DFT results

vdW-DF3-opt2 run on rhombohedral Sb8Te3 (space group R-3m, rhombohedral) finished: magnetic moment per atom = 0.0 μB/atom
r²SCAN run on hexagonal Ra3Al5 (space group P6_3/mmc, hexagonal) finished: magnetic moment per atom = 0.0 μB/atom
r²SCAN run on Y3Si4 (space group Cmcm) finished: magnetic moment per atom = 0.0 μB/atom
r²SCAN run on cubic ScNi4In (space group F-43m, cubic) finished: magnetic moment per atom = 0.0 μB/atom